First-principles data

aminated monoclinic HfO2(001) surface with 3.8 NH2 and 3.8 OH groups per nm² (all in bridging sites), reaction MoCl5 → MoCl4* + Cl*, 1.06 nm² cell by r2SCAN+rVV10 (remark: the slab has a lower form) => final-state (FS) bond length of the new Mo–O bond 1.88 Å, final-state (FS) bond length of the new Cl–Hf bond 2.52 Å
wz-CoO(0001) with 5.7 bridging OH nm⁻², as a model of the native oxide on cobalt, reaction Mo(NtBu)2(NMe2)2 → Mo(NtBu)2(NMe2)* + NMe2* (Mo(NtBu)2(NMe2)2 = bis(tert-butylimido)bis(dimethylamido)molybdenum), 1.40 nm² cell by r2SCAN+rVV10 => final-state (FS) bond length of the new Mo–O bond 2.19 Å, final-state (FS) bond length of the new N–Co bond 1.99 Å
GaN(0001), with OH on three in four of the top Ga atoms and H2O on the rest, reaction Mo(CO)6 → Mo(CO)5* + CO, 1.05 nm² cell by r2SCAN+rVV10 (remark: the polar slab has an unscreened field; the slab has a lower form) => final-state (FS) bond length of the new Mo–O bond 2.39 Å